First-principles data

Crystal	Space group	Functional	Calculated direct–fundamental bandgap difference (TASK) [eV]
BaNb2O6	Cm	TASK	0.61
GaAl6Sb7	R3	TASK	0.42
RaCdSiS4	Ama2	TASK	0.00
InGeSe3	P-31m	TASK	0.46
beta-GaSe	P63/mmc	TASK	0.02
cadmoindite (CdIn2S4)	-	TASK	0.14
BeSiSb2	Pna2_1	TASK	0.27
CaSc2O4	Pnma	TASK	0.00